First-principles data

SrCu2SiS4 in P-42c by GLLB-SC (remark: doubtful) -> hole effective mass (harmonic mean over directions) 1.956 m_e
triclinic C₇H₅Br₂NO₂ in P1̄, at 1 GPa by rVV10 -> hole effective mass (harmonic mean over directions) 2.623 m_e